First-principles data

Task: estimate the LDA result for the (110) surface of TiNbV (P4/nmm) (8.9 Å film).
Answer: work function 4.74 eV